First-principles data

LaFeZn4 (space group P63/mmc, hexagonal) by r2SCAN => average volume per atom 17.5 Å3/atom
Li2V(PO4)F2 (space group C2, monoclinic), element: Li by r2SCAN => hull distance of the fully Li-depleted structure 82 meV/atom
KI3 (space group Amm2, orthorhombic) by r2SCAN => formation energy from the elements -0.84 eV atom⁻¹ [measured: KI3 (phase not stated): formation enthalpy = -76.6 kcal/mol (298 K)]
ZnBe2Se3 (space group Cmc21, orthorhombic) by r2SCAN => volumetric mass density 4.70 g/cm^3, decomposition energy ΔEd (compound minus competing phases) 13 meV/atom, E_coh 3.67 eV atom⁻¹
Cs2PtC2 (space group P-3m1, trigonal) by PBE => volumetric mass density 5.35 g/cm^3, decomposition energy ΔEd (compound minus competing phases) -36 meV/atom, E_coh 4.62 eV atom⁻¹
VTcI6 (space group P42/m, tetragonal) by r²SCAN+rVV10 => average volume per atom 37.1 Å3/atom
ScPtSi (space group P-62m, hexagonal) by PBE => formation energy from the elements -1.15 eV atom⁻¹
BaSrI3 (space group P3m1, trigonal) by r²SCAN+rVV10 => calculated E_gap 0.51 eV
CsSbSe2 (space group P21/c, monoclinic), gap: HSE06, wavelength: 589, thickness: 500 by an independent-particle absorption spectrum (r²SCAN+rVV10, shifted to HSE06's gap) => calculated energy of the absorption threshold above the fundamental gap 0.30 eV, variation of the optical absorption onset with polarisation 0.22 eV, optical absorption coefficient α at 589 nm 0.00 per μm, theoretical maximum solar cell efficiency for a film 500 nm thick 15.2 %, real refractive index (589 nm) 3.06, birefringence at 589 nm 0.824
RbNaPbSe2 (space group I-4m2, tetragonal) by r²SCAN+rVV10 => magnetic moment per atom 0.00 Bohr magnetons per atom
Rb2CoVS4 (space group Fddd, orthorhombic) by r²SCAN+rVV10 (remark: the magnetic order is undecided) => max. atomic moment 1.92 μB, magnetic polarization J 0.00 T, lowest energy among non-FM spin configurations, referenced to FM -0.5 meV per magnetic atom
LiPdCuAu (space group P4/nmm, tetragonal), spin-restricted by r2SCAN => compression modulus 91 GPa